The reaction Ru(dmbd)(CO)3 → Ru(dmbd)(CO)2* + CO (Ru(dmbd)(CO)3 = tricarbonyl(2,3-dimethylbutadiene)ruthenium) on chlorinated monoclinic HfO₂(1̄11) slab with a terminal Cl density of 2.3 nm⁻² and a bridging Cl density of 6.9 nm⁻² (slab cell with a surface area of 1.31 nm²) was studied in optB88-vdW//r²SCAN+rVV10 (remark: not checked against measurements; includes the strain of a crowded layer), where its energy of the adsorbed products relative to the separated reactants equals 0.58 eV, its reaction energy from the separated reactants to the separated products equals 0.82 eV and its product desorption energy equals 0.24 eV.